DFT results

ferroferric oxide (space group Amm2), boron replacing iron (B(Fe)) (site 1 of 2), 1-in-18 replacement; DFT-r2SCAN; ΔE_sub: 0.29 eV